First-principles data

amorphous InGaO_x (In/Ga = 1/2), O atom (bonded to 3 In; 3.10 Å from the defect) at an O vacancy (charge 0; the missing O was bonded to 3 Ga; nearest metals Ga at 1.4 Å, Ga at 1.6 Å, Ga at 2.3 Å, In at 3.2 Å and In at 3.7 Å); LAK on r²SCAN geometries (remark: such values missed their lab check; a learned potential made the glass; includes a lasting rearrangement of the glass); quadrupole coupling C_Q of ¹⁷O 5.16 MHz
hydroxylated α-cristobalite SiO2(101) (single silanols, 4.9 OH/nm²), reaction O-Mg(C5H5)* + H2O2 → O-Mg(OOH)* + CpH (co-reactant's ligand exchange; following O-H* + MgCp2 → O-Mg(C5H5)* + CpH; the grafted Mg is bonded to one O and one OH of the surface), A_cell = 1.63 nm²; r²SCAN+rVV10 (remark: not checked against measurements); adsorption energy before reaction (negative if bound) -0.97 eV; reaction energy (from the separated reactants to the separated products) -0.25 eV; reaction energy (from the separated reactants to the adsorbed products, before desorption) -0.99 eV; desorption energy of the gaseous product 0.74 eV
a (001) superlattice of anatase TiO2 and GeO2, 2 and 1 cation planes in turn, stress-free, space group C2/c, the ideal anatase cell's axes a ≤ b; DFT (PBEsol) (remark: not checked against measurements); lattice constant a 3.712 Å; lattice constant b 3.712 Å; lattice constant c 9.688 Å; volume per formula unit 33.37 Å³; largest deviation of a cell angle from 90° 0.8 degrees
Ta(NtBu)(NEt2)3 adsorbed on bare rutile SnO2(110), coverage 0.58 per nm², intact; r²SCAN+rVV10 (remark: the gap nearly closes, so it's sensitive to the cell and method); shortest bond from adsorbate Ta to surface O 2.11 Å; largest change in Ta-N bond length on adsorption 0.176 Å; largest change in C-H bond length on adsorption 0.087 Å; largest change in C-N bond length on adsorption -0.060 Å
pristine Rh(111), surface Rh atom (bonded to 9 Rh, and to Cl and Si of the adsorbate; 0.1 Å above the adsorbate-free surface's top heavy atom) beside the adsorbed product of the step SiCl4 → SiCl3* + Cl*, coverage 1.01 × 10¹⁴ cm⁻²; RPBE ΔSCF on r²SCAN+rVV10 geometries (remark: its lab check passed, but had no case like this; the product may have lower forms); core-level Rh 3d5/2 binding energy (from the Fermi level, calibrated to one measured line) 306.92 eV; core-level Rh 3d5/2 binding-energy shift (relative to the substrate's own line) -0.30 eV
Al(CH3)3Br adsorbate on Al-terminated Al3Ta(110) bearing 8.6 C atoms nm⁻², slab cell with a surface area of 1.4 nm²; rev-vdW-DF2 (remark: the surface itself rearranges; the layer rearranges into a lower form than its reference; may include a further rebuilding of the surface); work function change on adsorption -0.13 eV; highest harmonic wavenumber of the adsorbate 3076 cm-1
HfSi(210) surface reaction SiHI2* → SiI2* + H* (Si-terminated slab, cell edges b < c < a); rev-vdW-DF2; Si-H distance in the transition state (breaking bond) 2.07 Å; magnitude of the transition state's imaginary frequency (rigid slab) 769 cm-1; net Bader charge on the adsorbate in the transition state -1.08 e; zero-point correction to the forward barrier -0.08 eV
reaction Ru(C6H6)(chd)* → Ru(chd)* + C6H6* on Ru(10-15), chd: 1,3-cyclohexadiene; harmonic transition-state theory on r²SCAN+rVV10//rev-vdW-DF2 (remark: the same calculation in rev-vdW-DF2 missed its lab check on barriers; an adsorbate's ring lies on the surface, and has nearly left its metal; no saddle, as the path falls straight to the products); log10 of the forward rate constant in s⁻¹ (200 °C) 11.1; log10 of the forward rate constant in s⁻¹ (300 °C) 11.5; log10 of the forward rate constant in s⁻¹ (400 °C) 11.8
amorphous Ga-Zn oxide (Ga:Zn = 1:5), O atom (bonded to 1 Ga and 3 Zn; 2.72 Å from the defect) at interstitial H (charge -1; as H on metal; nearest metals Zn at 1.7 Å, Zn at 2.0 Å, Zn at 2.4 Å, Zn at 2.5 Å and Zn at 2.9 Å); HSE06 on r²SCAN geometries (remark: such values missed their lab check; a learned potential made the glass; usually not the lowest form at this charge); quadrupole coupling C_Q of ¹⁷O -1.70 MHz
bare cubic TaN(100), distorted, surface Ta atom (bonded to 5 N, and to N of the adsorbate; 0.3 Å below the adsorbate-free surface's top heavy atom; Ta-N 2.08 to 2.45 Å, Ta-adsorbate N 1.93 Å) beside reacted W(NtBu)2(NMe2)2 (split into C10H24N3W (on N and Ta) and C2H6N (on Ta)), coverage 0.65 per nm²; r²SCAN on r²SCAN+rVV10 geometries (remark: the thin slab distorts; the surface is metastable, as it has a lower form; other products may be lower); Bader charge of Ta (ground state) 2.31 e; Bader charge of Ta (with the core hole, counting its charge) 1.86 e
bare TiN(100), C atom (in C3H7O; bonded to H, O and 2 C) of the adsorbed product of the step Ti(OiPr)4 → Ti(OiPr)3* + OiPr*, coverage 0.86 per nm²; RPBE ΔSCF on r²SCAN+rVV10 geometries (remark: not checked against measurements; not fully relaxed in its magnetic state; the product may have lower forms; the hole is probably overscreened in this small cell); core-level C 1s binding-energy shift (relative to C bonded to H, O and 2 C in gaseous Ti(OiPr)4, after adding the adsorbate-free surface's work function) -1.62 eV
splitting of surface-bound SiH2Cl2 into adsorbed SiHCl2 and one hydrogen adatom on the silicon-terminated (110) face of Mo3Si precovered with 14.8 fluorine atoms per square nanometer, slab cell with a surface area of 1.35 nm²; r²SCAN+rVV10//rev-vdW-DF2 (remark: not checked against measurements; the surface itself rearranges; the layer rearranges into a lower form than its reference; it may split as it lands; the layer rearranges into a higher form than its reference, and a lower one may exist; the layer has a lower arrangement that the search missed; may include a further rebuilding of the surface); reaction energy (each species adsorbed separately) -0.41 eV
MoC (P-6m2), Os migration by the interstitial mechanism; PBEsol on r²SCAN geometries (remark: not checked against measurements); migration barrier (within the (001) plane) 1.92 eV; upper bound on the migration barrier (in all three dimensions) 3.88 eV; solution energy at the highest saddle (against bulk Os) 11.43 eV; energy of the true interstitial above the lowest form, where it takes a host atom's site 0.24 eV; migration barrier as a true interstitial, never resting on a host atom's site 1.96 eV
amorphous indium silicon oxide (In:Si = 5:1 in atomic ratio) with interstitial hydrogen, Fermi level at the conduction band edge, relative to ½H2; r2SCAN meta-GGA (remark: a learned potential made the glass; not checked against measurements; some of its traps are shallow in r2SCAN, and may ionise in a larger cell); standard deviation over sites of the formation energy (charge -1) 0.43 eV
an O vacancy with added F near the interface of amorphous Al2O3 on SnO(001), 1.1 Å into the amorphous Al2O3 from interface 1; HSE06+D3(BJ) (remark: one site in one model; this method missed its lab check); isotropic Al-27 hyperfine coupling of the atom with the most spin (charge state 0) 1180.6 MHz
rearranged form of fluorinated α-Al2O3(1-102), with terminal F and bridging F, after adsorbing 3.3 HF per nm², removal of one surface atom as H2O(g), 1.22 nm² slab cell; HSE06//r²SCAN+rVV10 (remark: not checked against measurements; a rebuilt layer, which a real surface needn't reach; an upper bound); removal energy (at the easiest site found, with any ligands taken from the surface) 2.64 eV
amorphous multicomponent oxide with In, Ga and Zn cations in a mole ratio of 3:1:1, H atom (of a hydroxyl; nearest O at 0.984 and 1.72 Å; its O has In at 2.12 Å (which has 6 O), In at 2.28 Å (5 O)) at interstitial H (charge -1; as a hydroxyl; nearest metals Ga at 2.4 Å, In at 2.5 Å, In at 2.6 Å, Ga at 2.9 Å and In at 3.1 Å); LAK on r²SCAN geometries (remark: such values missed their lab check, which had only other elements; a learned potential made the glass; it may ionize in a larger cell; metals trap two of the electrons, and in HSE06 such forms are almost never as stable as charge +1; includes a lasting rearrangement of the glass); quadrupole coupling C_Q of ²H 0.229 MHz; field-gradient asymmetry η 0.11
the gas-phase reaction MoCp2 + Si(OH)2(OSiH3)2 → MoH(OSi(OH)(OSiH3)2)Cp2, second reactant: a molecular model of a geminal silanol; surface modeled: silica; ωB97X-D3(BJ); Hirshfeld charge on the Mo in the first reactant 0.36 e; H-O distance (reacting bond in the second reactant) 0.96 Å; H-O Mayer bond order (reacting bond in the second reactant) 0.93
iridium monosilicide (Pnma, orthorhombic), iridium-site rhodium, chemical potentials bounded by the elemental phases or spontaneous vacancy formation, competing compounds not considered; RPBE on r²SCAN geometries (remark: not checked against measurements); solution energy (Ir-rich, Rh from bulk Rh) -0.30 eV; solution energy (Si-rich, Rh from bulk Rh) -1.63 eV
hafnium silicate (I41/amd, tetragonal), hafnium-site yttrium next to an interstitial hydrogen atom, charge state -1, total spin 1/2, approximate point group C1; PBEsol on HSE06 geometries (remark: this charge is never the stable one); net spin on all the H atoms 0.54 electrons; net spin on all the Hf atoms 0.03 electrons; net spin on all the O atoms 0.42 electrons; net spin on all the Si atoms 0.01 electrons; net spin on all the Y atoms 0.00 electrons
O vacancy near the interface of amorphous HfO2 on one-layer WSe2, site with bonds to 4 Hf in the amorphous HfO2 layer, 5.2 Å from interface 1, EF at the top of the monolayer WSe2 valence band, with respect to O2 molecules; HSE06+D3(BJ) (remark: one site in one model; not checked against measurements); formation energy (charge +1) 5.05 eV; formation energy (charge 0) 6.21 eV
the reactant complex of the gas-phase abstraction Ir(EtCp)(CO)2 + H → Ir(cyclo[C(CHCH3)CHCHCHCH])(CO)2 + H2, doublet; ωB97M-V//ωB97X-D3(BJ) (remark: not checked against measurements); enthalpy at 298 K relative to the separated reactants -106.8 kJ/mol
La2O3 glass, reaction La-O + H2 → La-H + H-O of one molecule with one La-O bond, averaged over 3 representative bonds; PBE0-D3(BJ) on r²SCAN+rVV10 geometries (remark: the same calculation in r2SCAN+rVV10 missed its lab check on reaction energies; a learned potential made the glass; the search is unsure in glasses with a metal; many such bonds gave no path; at some sites the attacked bond doesn't fully break; the product is barely a minimum; at some sites it includes a lasting rearrangement of the glass); reaction energy (from the free gas and the empty glass, negative if favourable) 0.36 eV
homogeneous gas reaction Sn(CH3)4 + GeH2 → Sn(GeH2CH3)(CH3)3 (bond insertion); PBE0-D3(BJ)//ωB97X-D3(BJ); reaction enthalpy at 298 K -215.3 kJ/mol
TaC (Fm-3m), P trapped at a vacancy of C, P next to 6 Ta, including the vacancy's formation, P taken from P2 gas, removed C referred to the pure element; r2SCAN meta-GGA (remark: not checked against measurements); solution energy (without zero-point energy) 1.22 eV; solution energy (with zero-point energy) 1.28 eV
AlSb (F-43m), O on Sb's site, charge +1, O relaxed off the site; DFT (PBEsol); on-site force constant of O (softest direction) 2.2 eV/Å²; on-site force constant of O (intermediate direction) 6.1 eV/Å²; on-site force constant of O (stiffest direction) 30.8 eV/Å²
wurtzite gallium nitride, gallium-site tungsten, charge +1, spin 1, about C3v symmetry, nucleus: Ga with 4 N at 1.93 to 1.98 Å, 3.24 Å from the atom with the most spin, mean of 6 alike; DD-PBE0 on HSE06 geometries; quadrupole coupling eQVzz/h of ⁶⁹Ga 13.7 MHz; net spin on the atom (in its Voronoi cell) 0.015 electrons
4H-silicon carbide (P63mc, hexagonal), interstitial tantalum atom, 4H polytype, charge +2, spin 1/2, about Cs symmetry, nucleus: Si with 4 C at 1.84 to 2.01 Å and 1 Ta at 2.51 Å, 2.51 Å from the atom with the most spin, mean of 2 alike; DD-PBE0 on HSE06 geometries; net spin on the atom (in its Voronoi cell) 0.036 electrons
MgO (Fm-3m), N on O's site next to a vacancy of O, charge +2, spin 1/2, about C2 symmetry, nucleus: N with 6 Mg at 2.07 to 2.22 Å, part of the defect and with the most spin; DD-PBE0 on HSE06 geometries; isotropic ¹⁴N hyperfine coupling a 13.1 MHz; axial ¹⁴N hyperfine coupling b (A∥ = a + 2b) 36.4 MHz; quadrupole coupling eQVzz/h of ¹⁴N 6.58 MHz; net spin on the atom (in its Voronoi cell) 0.815 electrons
carbon (Fd-3m, cubic), substitutional beryllium next to substitutional nitrogen, charge 0, spin 1/2, about Cs symmetry, nucleus: C with 3 C at 1.50 to 1.53 Å and 1 Be at 1.64 Å, 2.7 Å from the atom with the most spin, mean of 2 alike; r²SCAN on HSE06 geometries (remark: in a test radical the isotropic part was over 25% off the all-electron value); isotropic ¹³C hyperfine coupling a 20.4 MHz; axial ¹³C hyperfine coupling b (A∥ = a + 2b) 8.96 MHz
bare CoSi2(111), ending in a Si-Co-Si trilayer, C atom (bonded to H, 2 C and Zr) of intact adsorbed ZrCp(NMe2)3, coverage 0.91 per nm²; r²SCAN on r²SCAN+rVV10 geometries (remark: partly dissociated, with a bond stretched by over 18%); Bader charge of C (ground state) -0.37 e
amorphous In-Ga-Zn oxide (In:Ga:Zn = 2:2:1), O atom (neighbours In at 2.02 Å (which has 5 O), In at 2.11 Å (6 O), In at 2.15 Å (6 O)), defect-free, quenched sample 8, 1 eV broadening, energy scale calibrated to ZnO's measured peak; r²SCAN with half a core hole (remark: not checked against measurements; a learned potential made the glass); peak cross-section of the O K-edge absorption (1st of 3 peaks) 1.14 Mb; peak cross-section of the O K-edge absorption (2nd of 3 peaks) 0.91 Mb; peak cross-section of the O K-edge absorption (3rd of 3 peaks) 0.45 Mb